Calculated properties

[a tunnelling model on HSE06 with spin–orbit coupling] As impurity occupying Si site 8 in the amorphous Ti0.50Si0.50 contact film on Si (sample 1, neighbouring atoms: 7 Ti and 1 Si): log₁₀ of the contact resistance-area product in Ω·cm² = -9.26